DFT results

At the r2SCAN level, Ni4IrSnP (P4/mmm) shows a mean atomic volume of 12.8 Å³ per atom.
At the r2SCAN level, Tc2BH (Cmcm) shows a mean atomic volume of 9.0 Å³ per atom.
At the r2SCAN+rVV10 level, Cs2PdBr6 (cesium hexabromopalladate) (P-3m1) shows a mean atomic volume of 32.9 Å³ per atom.
According to r2SCAN, Zr2BP (R-3m) has a mean atomic volume of 16.6 Å³ per atom.
At the r2SCAN level, Li2In3 (R-3m) shows a mean atomic volume of 22.1 Å³ per atom.
At the r2SCAN+D4 level, BrCl (bromine chloride) (P3121) shows a mean atomic volume of 30.4 Å³ per atom.
At the r2SCAN level, LiYSi (P-62m) shows a mean atomic volume of 20.2 Å³ per atom.
According to r2SCAN, Na5Li2Hg (Pmma) has a mean atomic volume of 29.6 Å³ per atom.
According to r2SCAN, La2Yb (I4/mmm) has a mean atomic volume of 37.0 Å³ per atom.
According to r2SCAN, Na2CuSbS4 (I-42m) has a mean atomic volume of 21.1 Å³ per atom.
At the r2SCAN level, LaIr3In2 (P6/mmm) shows a mean atomic volume of 20.1 Å³ per atom.
According to r2SCAN, ordered K2.5Li2.5Sb (P3m1) has a mean atomic volume of 40.2 Å³ per atom.